monoclinic gallium oxide, Zr_Ga center, Ga_oct site, charge state +1, n_def = 1 × 10²⁰ cm⁻³, scattering by free carriers not included by HSE06 (partly with r²SCAN force constants) + T-matrix and Boltzmann transport (remark: the same calculation in r2SCAN missed its lab check on dopants that give free carriers; the defect's scattering is probably a little low; the longest shear waves are probably too slow) => average inverse relaxation time for phonon-defect scattering at 1 THz 0.12 ns⁻¹
ZB gallium arsenide, O_As center, 1E20 defects/cm3 of charge -1, O relaxes away from the ideal site, phonon scattering by carriers not included by r²SCAN + T-matrix and Boltzmann transport (remark: this method missed its lab check on dopants that give free carriers; the defect's scattering is probably a little low; rough, as a distortion around the defect is nearly unstable) => average inverse relaxation time for phonon-defect scattering at 0.5 THz 1.1 ns⁻¹, average inverse relaxation time for phonon-defect scattering at 1 THz 140 ns⁻¹, average inverse relaxation time for phonon-defect scattering at 1.5 THz 42 ns⁻¹, average inverse relaxation time for phonon-defect scattering at 2 THz 46 ns⁻¹, average inverse relaxation time for phonon-defect scattering at 3 THz 97 ns⁻¹, average inverse relaxation time for phonon-defect scattering at 4 THz 61 ns⁻¹
4H-silicon carbide, Ge_C center, 4H polytype, hexagonal carbon site, q = +2, 2 unpaired spins, without phonon-carrier scattering, defect density 1e20 cm⁻³ by PBEsol (partly with r²SCAN force constants) + T-matrix and Boltzmann transport (remark: the same calculation in r2SCAN missed its lab check on dopants that give free carriers; the defect's scattering is probably a little low; leaves out scattering by the defect's spin or reorientation; rough, as its electronic state depends on the k-points; the force constants are rough; sensitive to a small gap between the defect's levels) => average inverse relaxation time for phonon-defect scattering at 2 THz 24 ns⁻¹, average inverse relaxation time for phonon-defect scattering at 3 THz 520 ns⁻¹, average inverse relaxation time for phonon-defect scattering at 4 THz 340 ns⁻¹, average inverse relaxation time for phonon-defect scattering at 6 THz 190 ns⁻¹, average inverse relaxation time for phonon-defect scattering at 8 THz 190 ns⁻¹, average inverse relaxation time for phonon-defect scattering at 12 THz 160 ns⁻¹
magnesium oxide (Fm3̄m, no. 225), Ni_Mg center, q = +2, defect density 1×10²⁰ cm⁻³, without phonon-carrier scattering by HSE06 (partly with r²SCAN force constants) + T-matrix and Boltzmann transport (remark: the same calculation in r2SCAN missed its lab check on dopants that give free carriers; the defect's scattering is probably a little low) => average inverse relaxation time for phonon-defect scattering at 2 THz 0.23 ns⁻¹, average inverse relaxation time for phonon-defect scattering at 3 THz 1.3 ns⁻¹, average inverse relaxation time for phonon-defect scattering at 4 THz 5.9 ns⁻¹, average inverse relaxation time for phonon-defect scattering at 6 THz 84 ns⁻¹, average inverse relaxation time for phonon-defect scattering at 8 THz 100 ns⁻¹, average inverse relaxation time for phonon-defect scattering at 12 THz 150 ns⁻¹
silicon-I, S_Si center, defect charge +1, spin moment 1 μB, 1×10²⁰ defects per cm³, phonon-electron scattering not included by HSE06 (partly with r²SCAN force constants) + T-matrix and Boltzmann transport (remark: the same calculation in r2SCAN missed its lab check on dopants that give free carriers; leaves out scattering by the defect's spin or reorientation; from a small supercell, whose images affect the defect strongly) => average inverse relaxation time for phonon-defect scattering at 1 THz 1.3 ns⁻¹, average inverse relaxation time for phonon-defect scattering at 1.5 THz 10 ns⁻¹, average inverse relaxation time for phonon-defect scattering at 2 THz 78 ns⁻¹, average inverse relaxation time for phonon-defect scattering at 3 THz 190 ns⁻¹, average inverse relaxation time for phonon-defect scattering at 4 THz 100 ns⁻¹, average inverse relaxation time for phonon-defect scattering at 6 THz 110 ns⁻¹
indium gallium zinc oxide (R3m, no. 160), Sn_In center, ordered cell, defect charge +1, defect density 1e20 cm⁻³, scattering by free carriers not included by r²SCAN + T-matrix and Boltzmann transport (remark: this method missed its lab check on dopants that give free carriers; the defect's scattering is probably a little low; the real, disordered material conducts heat much less well) => average inverse relaxation time for phonon-defect scattering at 0.5 THz 0.0028 ns⁻¹, average inverse relaxation time for phonon-defect scattering at 1 THz 0.038 ns⁻¹, average inverse relaxation time for phonon-defect scattering at 1.5 THz 0.16 ns⁻¹, average inverse relaxation time for phonon-defect scattering at 2 THz 0.45 ns⁻¹, average inverse relaxation time for phonon-defect scattering at 3 THz 28 ns⁻¹, average inverse relaxation time for phonon-defect scattering at 4 THz 9.3 ns⁻¹
β-silicon nitride, C_N center, N Wyckoff position 2c (on the triad axis), defect charge: 0, unpaired electrons: 1, 1E20 defects/cc by r²SCAN + T-matrix and Boltzmann transport (remark: this method missed its lab check; leaves out scattering by the defect's spin or reorientation; this method makes the pure crystal's conductivity far too high) => average inverse relaxation time for phonon-defect scattering at 2 THz 0.093 ns⁻¹, average inverse relaxation time for phonon-defect scattering at 3 THz 0.97 ns⁻¹, average inverse relaxation time for phonon-defect scattering at 4 THz 1.5 ns⁻¹, average inverse relaxation time for phonon-defect scattering at 6 THz 20 ns⁻¹, average inverse relaxation time for phonon-defect scattering at 8 THz 23 ns⁻¹, average inverse relaxation time for phonon-defect scattering at 12 THz 16 ns⁻¹
carbon (Fd3̄m, no. 227), substitutional vanadium impurity, 1E20 defects/cm3 of charge +1, V relaxes away from the ideal site, phonon scattering by carriers not included by r²SCAN + T-matrix and Boltzmann transport (remark: this method missed its lab check on dopants that give free carriers) => average inverse relaxation time for phonon-defect scattering at 4 THz 0.89 ns⁻¹, average inverse relaxation time for phonon-defect scattering at 6 THz 7.3 ns⁻¹, average inverse relaxation time for phonon-defect scattering at 8 THz 100 ns⁻¹, average inverse relaxation time for phonon-defect scattering at 12 THz 190 ns⁻¹, average inverse relaxation time for phonon-defect scattering at 16 THz 140 ns⁻¹, average inverse relaxation time for phonon-defect scattering at 24 THz 140 ns⁻¹